Calculated properties

Crystal  Case  Theory  Remark  ΔBE(Si 2p) vs. the interior mean of defect-free Si [eV]
SiO2 on Si(001) under 1.5% biaxial tension  Si atom (bonded to 1 H at 1.60 Å and 3 Si at 2.35 to 2.36 Å; bonded to the added H; 8.5 Å into the Si from the interface) at interstitial H (charge +1; 8.2 Å into the Si from the interface) in a stack  HSE06 ΔSCF  atoms' shifts narrowly missed their lab check; one small model of the interface; the frozen core made Si's shifts 12% too large in test molecules  1.11